DFT results

* short-circuited W(110)/Hf0.5Zr0.5O2(001)/W(110) capacitor with a polar Pca2_1 film, 8 cation planes, ordered alloy, bcc W strained to the film, abrupt single-domain model, polarization relative to cubic fluorite, pointing from bottom to top, one extra H atom between cation planes 3 and 4 from the bottom, one per 79 Å², neutral cell: r²SCAN+rVV10 (remark: not checked against measurements) raw formation energy of an added H atom with respect to H2 at 0 K 1.10 eV, Bader electron transfer from the defect to the bottom electrode atoms 0.15, electron donation from the defect to the top electrode (TE) atoms by Bader partitioning 0.08, Bader charge of the added H 0.61 e
* shorted MIM capacitor with a wurtzite Al0.67Sc0.33N(0001) dielectric and Pt(111) electrodes, 8 cation planes thick, ordered alloy with zigzag chains of the rarer cation, fcc Pt strained to fit the film, abrupt single-domain model, polarized from bottom to top, with one added H atom in the layer of cation plane 4 from the bottom, one per 55 Å², neutral cell: PBEsol with a finer k-mesh on r²SCAN+rVV10 geometries (remark: not checked against measurements) raw formation energy of an added H atom with respect to H2 at 0 K 0.44 eV